Computed values

DFT (r2SCAN) run on marcasite-type iron diphosphide finished: incompressibility = 188 GPa
DFT (r2SCAN) run on ScZr2 [Immm] finished: ΔE_f = 0.06 eV atom⁻¹
DFT (r2SCAN) run on Sc3BN [Imm2] finished: incompressibility = 103 GPa
DFT (r2SCAN) run on Mg2Na2N [R-3m] finished: theoretical density = 1.67 g/cm³, energy above the convex hull of competing phases = 149 meV atom⁻¹, cohesive energy per atom = 2.38 eV atom⁻¹, electronic density of states at the Fermi level N(E_F) = 0.28 per eV per atom
a learned potential, on a structure that the potential relaxed and DFT didn't run on TlCu7S [P4/nmm] finished: volume of the MLFF-optimized structure without DFT optimization = 14.27 Å³ per atom, formation energy from a machine-learning potential on its own relaxed structure without DFT relaxation = -0.075 eV atom⁻¹, MLP-predicted formation energy with respect to competing phases for a structure relaxed by the MLP only, without DFT = 30 meV atom⁻¹
DFT (r2SCAN) run on Ge3Te2Se [P3m1], (11-20) surface finished: surface energy γ = 0.32 J/m^2
Boltzmann equation in PET-MAD, on a structure that the potential relaxed and DFT didn't run on BiPtPdSc2Sb [I212121], temperature: 300, grain: 50 finished: mean phonon thermal conductivity κ_ph at room temperature from the Peierls-Boltzmann equation with a learned interatomic potential = 8.33 W/(m·K), lattice thermal conductivity along the most conductive direction at room temperature from the Boltzmann transport equation with a machine-learned potential = 8.93 W/(m·K), smallest eigenvalue of κ_lat (ML potential, phonon BTE, T = 300 K) = 7.60 W/(m·K), κ_L,max/κ_L,min at room temperature (MLIP, BTE) = 1.18, direction-averaged LTC in the isotopically pure limit at room temperature (MLP-based phonon BTE) = 8.38 W/(m·K), mode-averaged relative phonon linewidth ⟨Γ/ω⟩ (MLFF + BTE, 300 K) = 0.60 %
DFT (r2SCAN) run on Mg6LuKS8 [Fm-3m] finished: cell volume per atom = 19.5 Å³ per atom